DFT results

crystal, case, theory, remark, lower bound on log₁₀(r_TiSi₂(001)/r_SiO₂) at 250 °C, lower bound on log₁₀(r_TiSi₂(001)/r_SiO₂) at 350 °C, upper bound on log10(r_TiSi₂(001)/r_SiO₂) at 250 °C, upper bound on log10(r_TiSi₂(001)/r_SiO₂) at 350 °C
clean C54-TiSi₂(001) relative to a-SiO₂ with a surface coverage of 4.1 OH nm⁻², "initial uptake of tricarbonyl(trimethylenemethane)ruthenium after the inhibitor pyridine (100 Pa; a layer with a one-molecule gap in each cell wherever it stays), p_precursor = 10 Pa", transition-state theory on optB88-vdW//r2SCAN+rVV10 (no better than guessing on published processes), "r2SCAN+rVV10 missed its lab check on sticking probabilities; first steps on ideal surfaces, not a film's selectivity; one patch of a glass that a learned potential made; the limits are for a further step that takes 1 s or no time; the reference surface relaxed to a lower form; the slab has a lower form; this approach missed its lab check on selectivity; uptake on TiSi2(001) is rough", -12.3, -10.4, -10.0, -6.5